First-principles data

formula  space group  case  method  result
CrAg3Te4  P-43m  -  DFT (r2SCAN)  density of states within about 0.2 eV of the Fermi level 0.533 states/eV per atom; spin polarisation near the Fermi level 29.44 %; largest spin moment on one atom 2.778 μB
LiS8  P-1  -  HSE06+D3(BJ)  density of states within about 0.2 eV of the Fermi level 0.228 states/eV per atom
Cu3BiS2Te2  Cmm2  -  r2SCAN+SOC  density of states within about 0.2 eV of the Fermi level 0.360 states/eV per atom
Si2CGe  Fmm2  uniaxially strained by -1.6% along [001]  r2SCAN+D3(BJ)  density of states within about 0.2 eV of the Fermi level 0.030 states/eV per atom